{"formula": "RbXeBr3", "sg": "P213", "xc": "r2SCAN+rVV10", "formation energy [eV/atom]": -0.7}
{"formula": "Hf4ReCu3", "sg": "Im-3m", "xc": "GGA-PBE", "formation energy [eV/atom]": -0.2}
{"formula": "Cs3CuCoO5", "sg": "P1", "xc": "r²SCAN", "formation energy [eV/atom]": -1.3}
{"formula": "BaMg2FeTe4I", "sg": "I4/mcm", "xc": "GGA-PBE", "formation energy [eV/atom]": -0.6}
{"formula": "AcOBr", "sg": "P4/nmm", "xc": "r²SCAN", "formation energy [eV/atom]": -3.3}
{"formula": "In2O(PO4)", "sg": "P-1", "xc": "r²SCAN", "formation energy [eV/atom]": -2.1}
{"formula": "H2SiO2", "sg": "Im-3", "xc": "r²SCAN", "formation energy [eV/atom]": -1.8}
{"formula": "KNO2", "sg": "Cm", "xc": "HSE", "formation energy [eV/atom]": -0.9, "expt.": "formation enthalpy -370.2 kJ/mol (monoclinic, 298 K)"}
{"formula": "CrVI4", "sg": "Imma", "xc": "r2SCAN+rVV10", "formation energy [eV/atom]": -0.7}
{"formula": "BPS4", "sg": "I-4", "xc": "r2SCANh", "formation energy [eV/atom]": -0.4}
{"formula": "CaPd3P", "sg": "Aea2", "xc": "r2SCAN+rVV10", "formation energy [eV/atom]": -0.8}
{"formula": "pyrite-type MgTe2", "xc": "GGA-PBE", "formation energy [eV/atom]": -0.6}
{"formula": "SiAs", "sg": "P-3m1", "xc": "r²SCAN", "formation energy [eV/atom]": -0.1}
{"formula": "LiCON", "sg": "Pca21", "xc": "r²SCAN", "formation energy [eV/atom]": -1.0}
{"formula": "MgTiNbB6", "sg": "P-6m2", "xc": "r²SCAN", "formation energy [eV/atom]": -0.7}
{"formula": "TlVCl3", "sg": "Pm-3m", "xc": "r2SCAN+U", "formation energy [eV/atom]": -1.4}
{"formula": "Ho4MgS7", "sg": "Cm", "xc": "HSE", "formation energy [eV/atom]": -2.2}
{"formula": "CuZn2GaPoTe3", "sg": "Pmn21", "xc": "r²SCAN", "formation energy [eV/atom]": -0.4}
{"formula": "RbCuMgS2", "sg": "I-4m2", "xc": "r²SCAN", "formation energy [eV/atom]": -1.2}
{"formula": "CaPtSi3", "sg": "I4mm", "xc": "r²SCAN", "formation energy [eV/atom]": -0.7}
{"formula": "Cs3EuBr3Cl2", "sg": "Pc", "xc": "GGA-PBE", "formation energy [eV/atom]": -1.9}
{"formula": "NaNbO3", "sg": "Fd-3m", "xc": "r²SCAN", "formation energy [eV/atom]": -2.6, "expt.": "NaNbO3 (Pbcm): formation enthalpy -1315.9 kJ/mol (298 K)"}
{"formula": "Cs2HfF6", "sg": "P-3m1", "xc": "r2SCAN0", "formation energy [eV/atom]": -3.8}
{"formula": "CrMo2O6", "sg": "P42/mnm", "xc": "GGA-PBE", "formation energy [eV/atom]": -1.9}